We ran r2SCAN on RbK5P2 (P3m1) (remark: without LO-TO splitting) and found that its maximum zone-center phonon frequency (no LO-TO splitting) is 173 cm^-1. When CdZn3S3Te (#8) (ε = +3% along [100], all other strain components zero) is calculated with revPBE0 (remark: without LO-TO splitting), the maximum zone-center phonon frequency (no LO-TO splitting) is 283 cm^-1. We ran PBEsol on BaSrAg2Zn2 (#164) (remark: without LO-TO splitting) and found that its maximum zone-center phonon frequency (no LO-TO splitting) is 152 cm^-1. We ran r2SCAN on KSrRhH6 (F-43m) (+2% biaxial strain in the (110) plane) (remark: without LO-TO splitting) and found that its maximum zone-center phonon frequency (no LO-TO splitting) is 1894 cm^-1. We ran r2SCAN on Mg3N2 (magnesium nitride) (#194) ((0001) biaxial strain, ε = +3%) (remark: without LO-TO splitting) and found that its maximum zone-center phonon frequency (no LO-TO splitting) is 725 cm^-1. When SnBi2Se2Te2 (#160) ((0001) biaxial strain, ε = +0.8%) is calculated with rVV10 (remark: without LO-TO splitting), the maximum zone-center phonon frequency (no LO-TO splitting) is 152 cm^-1. We ran PET-OMAD-S (machine-learned potential) on IrZnIn2 (#194) (remark: without LO-TO splitting) and found that its maximum zone-center phonon frequency (no LO-TO splitting) is 202 cm^-1. We ran HSE06 on La2Ni3Ge (#166) (remark: doubtful: it relaxed to a cell whose proportions differ from the given one's by over 8%; without LO-TO splitting) and found that its maximum zone-center phonon frequency (no LO-TO splitting) is 199 cm^-1. We ran PET-OMat-S (machine-learned potential) on Cd2Ge2AsP3 (#5) (-2% strain applied along the [100] axis) (remark: without LO-TO splitting) and found that its maximum zone-center phonon frequency (no LO-TO splitting) is 364 cm^-1. We ran r2SCAN on CsCl-type TiCo ((110) biaxial strain, ε = +1%) (remark: without LO-TO splitting) and found that its maximum zone-center phonon frequency (no LO-TO splitting) is 243 cm^-1. When ZrW3S7Se (P3m1) is calculated with rVV10 (remark: without LO-TO splitting), the maximum zone-center phonon frequency (no LO-TO splitting) is 379 cm^-1. We ran PET-OMat-S (machine-learned potential) on MgCu4Al (F-43m) (remark: without LO-TO splitting) and found that its maximum zone-center phonon frequency (no LO-TO splitting) is 342 cm^-1. When NiSnIn (#74) is calculated with SevenNet-0 (machine-learned potential) (remark: without LO-TO splitting), the maximum zone-center phonon frequency (no LO-TO splitting) is 195 cm^-1. When Cu5Si (pentacopper silicide) (#189) (-2% strain applied along the [11-20] axis) is calculated with PBEsol (remark: without LO-TO splitting), the maximum zone-center phonon frequency (no LO-TO splitting) is 296 cm^-1. When 1T-SiTe2 (P-3m1) is calculated with r²SCAN+rVV10 (remark: without LO-TO splitting), the maximum zone-center phonon frequency (no LO-TO splitting) is 328 cm^-1. We ran PBEsol on Sr2Mn2OTe2F2 (#139) (constrained to the Sr2Mn2OSe2F2 lattice) (remark: without LO-TO splitting) and found that its maximum zone-center phonon frequency (no LO-TO splitting) is 391 cm^-1. We ran revPBE0 on BeHgCdTe3 (#44) (remark: without LO-TO splitting) and found that its maximum zone-center phonon frequency (no LO-TO splitting) is 430 cm^-1. When HfSe2 (hafnium diselenide) (#122) is calculated with PBEsol (remark: without LO-TO splitting), the maximum zone-center phonon frequency (no LO-TO splitting) is 233 cm^-1. We ran PET-MAD-S 1.6 (machine-learned potential) on B4PAsSb2 (#25) (remark: without LO-TO splitting) and found that its maximum zone-center phonon frequency (no LO-TO splitting) is 733 cm^-1. We ran HSE06 on Pb4GeSn3 (#35) (remark: without LO-TO splitting) and found that its maximum zone-center phonon frequency (no LO-TO splitting) is 193 cm^-1. We ran r²SCAN+D3(BJ) on In2Ga2Se3Te (Cm) (remark: without LO-TO splitting) and found that its maximum zone-center phonon frequency (no LO-TO splitting) is 283 cm^-1. When BaCa3S4 (#65) (+1.5% [001]/[100] shear strain) is calculated with r2SCAN (remark: without LO-TO splitting), the maximum zone-center phonon frequency (no LO-TO splitting) is 279 cm^-1. When τ-manganese aluminum is calculated with MACE-MPA-0 (machine-learned potential) (remark: without LO-TO splitting), the maximum zone-center phonon frequency (no LO-TO splitting) is 296 cm^-1. When In5P2As2Sb (Cm) (+1.6% uniaxial strain along [100]) is calculated with PBEsol (remark: without LO-TO splitting), the maximum zone-center phonon frequency (no LO-TO splitting) is 306 cm^-1. We ran MACE-MPA-0 (machine-learned potential) on Pb2Sn2HgS5 (Cm) (+0.75% biaxial strain in the (010) plane) (remark: without LO-TO splitting) and found that its maximum zone-center phonon frequency (no LO-TO splitting) is 337 cm^-1. We ran PET-MAD-S 1.6 (machine-learned potential) on SrPb3Se4 (#65) (remark: without LO-TO splitting) and found that its maximum zone-center phonon frequency (no LO-TO splitting) is 149 cm^-1. When Cs2RbPF6 (#225) is calculated with HSE12s+SOC (remark: without LO-TO splitting), the maximum zone-center phonon frequency (no LO-TO splitting) is 491 cm^-1. We ran PBEsol on MgAgAs-type TiPtGe (at 6 GPa) (remark: without LO-TO splitting) and found that its maximum zone-center phonon frequency (no LO-TO splitting) is 265 cm^-1. We ran PBEsol on SrP (#71) (constrained to the SrAs lattice) (remark: without LO-TO splitting) and found that its maximum zone-center phonon frequency (no LO-TO splitting) is 399 cm^-1. We ran PET-MAD-S 1.6 (machine-learned potential) on Ca3Ag2Ga (#65) (remark: without LO-TO splitting) and found that its maximum zone-center phonon frequency (no LO-TO splitting) is 187 cm^-1. We ran PBEsol on LiCu2PSe4 (#121) (remark: without LO-TO splitting) and found that its maximum zone-center phonon frequency (no LO-TO splitting) is 378 cm^-1. When KMg4Bi3 (#123) is calculated with PET-MAD-S 1.6+D3(BJ) (machine-learned potential) (remark: without LO-TO splitting), the maximum zone-center phonon frequency (no LO-TO splitting) is 255 cm^-1.